First-principles data

* LaMgZn11 (space group C2/m): DFT (r2SCAN) ε″ (interband, 0.5 eV) 71, ε″ (interband, 0.75 eV) 58, ε″ (interband, 1 eV) 49, ε″ (interband, 1.25 eV) 47, ε″ (interband, 1.5 eV) 50, ε″ (interband, 2 eV) 38
* monoclinic InSb2Se (space group P2_1/m): r²SCAN+rVV10 ε″ (interband, 0.5 eV) 18, ε″ (interband, 0.75 eV) 24, ε″ (interband, 1 eV) 16, ε″ (interband, 1.25 eV) 16, ε″ (interband, 1.5 eV) 26, ε″ (interband, 2 eV) 24
* tetragonal Ga2HfSc (space group P4/mmm): DFT (r2SCAN) ε″ (interband, 3 eV) 17, ε″ (interband, 5 eV) 12
* monoclinic Al2Ga4Sc3 (space group C2/m): DFT (r2SCAN) ε″ (interband, 3 eV) 19, ε″ (interband, 5 eV) 9.6
* hexagonal Ru3PuB2 (space group P6/mmm): DFT (r2SCAN) ε″ (interband, 0.5 eV) 75, ε″ (interband, 0.75 eV) 35, ε″ (interband, 1 eV) 40, ε″ (interband, 1.25 eV) 39, ε″ (interband, 1.5 eV) 28, ε″ (interband, 2 eV) 19
* tetragonal NiMgLaGe2 (space group P4/nmm): DFT (r2SCAN) ε″ (interband, 0.5 eV) 32, ε″ (interband, 0.75 eV) 24, ε″ (interband, 1 eV) 21, ε″ (interband, 1.25 eV) 20, ε″ (interband, 1.5 eV) 20, ε″ (interband, 2 eV) 20
* cubic BiPd4La (space group F-43m): DFT (r2SCAN) ε″ (interband, 0.5 eV) 65, ε″ (interband, 0.75 eV) 23, ε″ (interband, 1 eV) 41, ε″ (interband, 1.25 eV) 32, ε″ (interband, 1.5 eV) 24, ε″ (interband, 2 eV) 20
* AuInP2 (space group C2/m): DFT (r2SCAN) ε″ (interband, 3 eV) 12, ε″ (interband, 5 eV) 9.1